Computed values

formula	space group	functional	remark	ΔE_mix vs. F-43m ScRhTe and F-43m ScRhS [meV/atom]
ordered ScRhTe0.5S0.5	P-4m2	HSE12	doubtful: it includes the strain energy of another functional's geometry	51.02
ordered ScRhTe0.25S0.75	P-43m	rev-vdW-DF2	doubtful: it includes the strain energy of another functional's geometry	43.87